β-silicon nitride, sulfur diffusing interstitially, path: the lowest for long-range travel along one line, charge -2
functional: GGA-PBEsol
remark: a rival form or path lies close; not checked against measurements
minimum eigenvalue of ΔPij = Pij(saddle) − ⟨Pij(ground state)⟩, averaged over orientations, P being the elastic dipole tensor (positive for expansion): -2.5 eV
second-largest eigenvalue of the migration dipole tensor P_sad − ⟨Pgs⟩, ground state averaged over its orientations, positive sign for dilation: -0.6 eV
largest principal value of the saddle-point elastic dipole tensor relative to the orientationally averaged ground-state dipole tensor (positive for lattice expansion): 2.5 eV

bixbyite indium oxide (space group Ia-3), nitrogen dopant on an oxygen site adjacent to a fluorine interstitial defect, charge -1, spin 1/2, about C1 symmetry, nucleus: N with 3 In at 2.13 to 2.19 Å, part of the defect and with the most spin
functional: r2SCAN on HSE06 geometries
remark: a lower, rearranged state exists
¹⁴N nuclear quadrupole coupling constant: 5.10 MHz
∫(ρ↑ − ρ↓) dV over the atom's Voronoi cell: 0.827 electrons

iron-doped ZrO2 in the polar Pca2_1 phase, Fe on 6.25% of cation sites with compensating V_O on 1.56% of O sites, cell relaxed to zero stress, single Zr30Fe2O63 SQS, all units switched together through Pbcm, oxygen penetrating the cation planes
functional: DFT-LDA
remark: not checked against measurements
barrier height for polarization switching: 113.3 meV per formula unit
relative energy of the reversed state (initial state = 0, dopants not redistributed): 4.8 meV per formula unit
spontaneous polarisation along c, taken as half the switched charge: 67.3 μC cm⁻²

the reactant complex of the gas-phase reaction Ru(cyclo[CHCHCHCHN])(EtCp) + Si(OH)(NH2)3 → Ru(cyclo[CHCHCHCHN])(OSi(NH2)3) + EtCpH, singlet; second reactant: a molecular model of a silanol on nitride; surface modeled: silicon nitride; EtCpH: 1-ethylcyclopentadiene
functional: ωB97X-D3(BJ)
r(H–C) for the bond made in the reaction: 3.12 Å
Mayer bond order of the H–C bond formed in the reaction: 0.00

SiH4 adsorption on NH2- and H-covered Si(100)-2×1, one NH2 and one H per dimer, all NH2 on the same side of the row, molecularly adsorbed at 0.85 per nm²
functional: r2SCAN+rVV10
energy cost of deforming the surface to its adsorbed geometry: 0.01 eV
ΔE_def of the adsorbate: 0.00 eV
adsorbate-surface interaction energy E_int at the adsorbed geometry: -0.21 eV
non-local van der Waals contribution to the adsorption energy: -0.14 eV
ΔE_ZPE on adsorption: 0.04 eV
highest normal-mode wavenumber of the adsorbate in the harmonic approximation: 2249 cm-1

amorphous Ta2O5 with 4.7 OH per nm², reaction Mo(cht)(CO)3 → Mo(cht)(CO)2* + CO (Mo(cht)(CO)3 = tricarbonyl(cycloheptatriene)molybdenum), 1.27 nm² cell, gas at 10 Pa
functional: transition-state theory on optB88-vdW//r2SCAN+rVV10
remark: r2SCAN+rVV10 missed its lab check on sticking probabilities; one patch of a glass that a learned potential made; other bonds change too; the slab has a lower form
log10 of the site-normalized net reaction rate in s⁻¹ at 150 °C, with competing channels neglected: -6.8
log10 of the site-normalized net reaction rate in s⁻¹ at 250 °C, with competing channels neglected: -4.1
log10 of the site-normalized net reaction rate in s⁻¹ at 350 °C, with competing channels neglected: -3.8
log10 of the site-normalized net reaction rate in s⁻¹ at 450 °C, with competing channels neglected: -3.6

amorphous In-Zn oxide (In:Zn = 1:3), Zn atom (bonded to 4 O at 2.01 to 2.18 Å), defect-free, quenched sample 3
functional: r2SCAN meta-GGA
remark: such values missed their lab check; a learned potential made the glass
C_Q(⁶⁷Zn): 49.0 MHz
quadrupolar asymmetry: 0.22

α-quartz silica (space group P3221), carbon dopant on an oxygen site adjacent to a carbon dopant on a silicon site, charge +1, spin 1/2, about C1 symmetry, nucleus: O with 1 C at 1.33 Å and 1 Si at 1.67 Å, 1.33 Å from the atom with the most spin
functional: HSE06 hybrid DFT
p contribution to the site's PAW-sphere spin magnetisation: 0.129 electrons

adsorbate-free Mo (110) facet, surface Mo atom (bonded to H and 10 Mo; level with the adsorbate-free surface's top heavy atom; one of 3 alike) beside the adsorbed product of the step aniline → NHPh* + H* (aniline dissociates at a bond to H), adsorbed at a surface density of 0.89 × 10¹⁴ per cm²
functional: PBEsol ΔSCF on r2SCAN+rVV10 geometries
remark: its lab check passed, but had no case like this; the product may have lower forms
Mo 3d5/2 core-level binding energy relative to EF (calibrated against one experimental peak): 227.71 eV
Mo 3d5/2 chemical shift referenced to the substrate's own Mo 3d5/2 line: -0.18 eV

otherwise hydrogen-terminated Si(001) 2x1 surface, reaction C2H2(g) → C2H2* (addition to dangling bonds; one C atom bonds to each site) at the two atoms of one dimer (bare Ge and bare Ge), in-plane supercell area 2.36 nm²
functional: r2SCAN+rVV10
zero-point correction to Ea from the adsorbed state: -0.02 eV
zero-point correction to ETS, with the separated reactants as the zero of energy: 0.01 eV
zero-point energy correction to the adsorption energy before reaction: 0.03 eV
zero-point vibrational contribution to the energy of reaction, with the separated reactants as the zero of energy and the product as the final state: 0.13 eV

erbium-doped HfO2 in the polar Pca2_1 phase, Er on 6.25% of cation sites with compensating V_O on 1.56% of O sites, (111) film, equibiaxial strain +2%, one SQS realization, cell contents Hf30Er2O63
functional: HSE06 on r2SCAN+rVV10 geometries
remark: not checked against measurements; 4f levels left out
computed Eg (counting any defect levels): 5.03 eV

hydroxylated monoclinic HfO2(001), with 7.6 bridging OH per nm², after replacing 5.7 OH per nm² by Cl, 1.05 nm² slab cell
functional: r2SCAN+rVV10
remark: from a provisional projection
arithmetic mean of the Cl-Hf ICOHP over added Cl atoms bonded to 2 Hf: -3.40 eV
⟨ICOBI⟩(Cl–Hf), added Cl, CN_Hf = 2: 0.50

Ta(NH)Br* → TaBr* + NH* on TaN(10-11) (ε phase, N-term.)
functional: harmonic transition-state theory on rev-vdW-DF2
remark: this method missed its lab check on barriers; the saddle has no imaginary mode on a rigid slab
log10 kf(200 °C) in s⁻¹: 4.2
log10 kf(300 °C) in s⁻¹: 5.7
log10 kf(400 °C) in s⁻¹: 6.7
common logarithm of the rate constant of the back reaction in s⁻¹ per site, at 300 °C and unit coverages: 7.9

gallium phosphide (space group F-43m), H interstitial at the (111) intrinsic stacking fault, q = +1, with respect to the lowest-energy bulk site on the polar fault's low-energy side
functional: r2SCAN (VASP)
remark: not checked against measurements; uncertain by about 0.005 eV from the potential step across the fault
E_site (3.2 Å from the fault midplane toward the anion face, neighbors: 1 P): -0.009 eV
E_site (4.6 Å from the fault midplane toward the anion face, neighbors: 1 P): 0.009 eV
defect site energy at a distance of 4.8 Å from the central plane of the fault in the cation-face direction (coordination: 1 P): -0.023 eV
defect site energy at a distance of 9.4 Å from the central plane of the fault in the cation-face direction (coordination: 1 P): 0.009 eV
defect site energy at a distance of 11.7 Å from the central plane of the fault in the cation-face direction (coordination: 1 P): 0.461 eV
defect site energy at a distance of 12.6 Å from the central plane of the fault in the cation-face direction (coordination: 1 P): 0.010 eV

amorphous indium gallium zinc oxide with an atomic ratio of In:Ga:Zn = 2:2:1, In atom (neighbours O at 2.12, 2.16, 2.16 and 2.18 Å; H at 1.75 Å; nearest metal Ga at 3.24 Å; 1.75 Å from the defect) at interstitial H (charge -1; as H on metal; nearest metals In at 1.7 Å, Ga at 2.5 Å, Ga at 2.6 Å, Zn at 3.2 Å and Ga at 3.3 Å)
functional: r2SCAN ΔSCF
remark: not checked against measurements; a learned potential made the glass; usually not the lowest form at this charge; includes a lasting rearrangement of the glass; without the cell's charged background, about 0.2 eV higher per unit of positive charge
In 3d binding energy relative to the average for indium in the defect-free film: -0.33 eV

reaction Ru(C2H5)Cp(CO)2* → Ru(C2H5)Cp(CO)* + CO* on Ru(10-15)
functional: RPBE//rev-vdW-DF2
remark: this method puts whole depositions too far uphill
energy of reaction with all species adsorbed separately: -1.64 eV

InGaZnO4 (amorphous, 6.9 surface OH per nm²), C atom (bonded to 3 H and C) of intact adsorbed acetic acid, adsorbed at a surface density of 0.86 × 10¹⁴ per cm²
functional: PBEsol ΔSCF on r2SCAN+rVV10 geometries
remark: its lab check passed, but had no case like this; one small patch, and a learned potential made the glass; the surface is metastable, as it has a lower form
C 1s XPS binding energy referred to the vacuum level of the surface before adsorption and calibrated to a single measured peak: 290.40 eV

monoclinic (P21/c) Hf0.75Zr0.25O2 with uncompensated vacancies on 6.25% of the O sites, stress-free, one quasi-random Hf24Zr8O60 cell
functional: DFT-LDA
remark: not checked against measurements
computed Eg (counting any defect levels): 0.77 eV

SiH4* → SiH3* + H* on O-precovered, Si-terminated tetragonal MoSi2(112) (12.1 O/nm²), slab cell with a surface area of 1.24 nm²
functional: harmonic transition-state theory on rev-vdW-DF2
remark: this method missed its lab check on clean surfaces' barriers; the surface itself rearranges; the layer has a lower arrangement that the search missed; the barrier may be too high, as the path starts above the reactants' lowest state; the layer rearranges into a higher form than its reference, and a lower one may exist; may include a further rebuilding of the surface
log10 kf(200 °C) in s⁻¹: -1.2
log10 kf(300 °C) in s⁻¹: 1.1
log10 kf(400 °C) in s⁻¹: 2.8
common logarithm of the rate constant of the back reaction in s⁻¹ per site, at 300 °C and unit coverages: 1.7

zinc-blende gallium arsenide (space group F-43m), oxygen dopant on an arsenic site, defect charge +1, concentration 1e20 cm⁻³, carrier-phonon scattering not included
functional: HSE06 (partly with r2SCAN force constants) + T-matrix and Boltzmann transport
remark: the same calculation in r2SCAN missed its lab check on dopants that give free carriers; the defect's scattering is probably a little low
avg. phonon-defect relaxation rate 1/τ_def (f = 0.5 THz): 0.076 ns⁻¹
avg. phonon-defect relaxation rate 1/τ_def (f = 1 THz): 1.6 ns⁻¹
avg. phonon-defect relaxation rate 1/τ_def (f = 1.5 THz): 16 ns⁻¹
avg. phonon-defect relaxation rate 1/τ_def (f = 2 THz): 50 ns⁻¹
avg. phonon-defect relaxation rate 1/τ_def (f = 3 THz): 79 ns⁻¹
avg. phonon-defect relaxation rate 1/τ_def (f = 4 THz): 13 ns⁻¹

Si2H6* → SiH3SiH2* + H* on Si-terminated C54-TiSi2(111) with preadsorbed CH3CH(CH3)O at 4.4 nm⁻², slab cell with a surface area of 1.36 nm²
functional: rev-vdW-DF2
remark: this method missed its lab check on clean surfaces' barriers; the surface itself rearranges; the layer rearranges into a higher form than its reference, and a lower one may exist; an adsorbed state may be short-lived; the layer has a lower arrangement that the search missed; counts from the reactant's rearranged layer; the top may be too high, as its layer is in a higher form than the reactant's; the search may have missed a lower arrangement of the layer; the barrier may be far too high, as the top wasn't joined to the reactant; no saddle, as the path falls straight to the products; further bonds break past the saddle
maximum energy along the proposed path relative to the separately adsorbed products: 0.56 eV

the gas-phase dissociation PCl2(SMe) → PCl(SMe) + Cl
functional: r2SCAN-D4//ωB97X-D3(BJ)
remark: not checked against measurements
ΔE_diss(0 K): 3.26 eV

ferroelectric orthorhombic zirconia, iridium dopant on a zirconium site
functional: HSE06 hybrid DFT
nearest-neighbour Ir–O distance, charge state +3: 1.81 Å
Δr(Ir) from the lattice site, q = +3: 0.11 Å
nearest-neighbour Ir–O distance, charge state +2: 1.84 Å
Δr(Ir) from the lattice site, q = +2: 0.34 Å
nearest-neighbour Ir–O distance, charge state +1: 1.84 Å
Δr(Ir) from the lattice site, q = +1: 0.33 Å

dizirconium silicide (space group I4/mcm), zirconium self-interstitial
functional: PBEsol + transition-state theory with r2SCAN vibrations
remark: the same calculation in r2SCAN missed its lab check on diffusion in compounds
log10(D_defect,c / cm² s⁻¹) at 300 °C: -5.1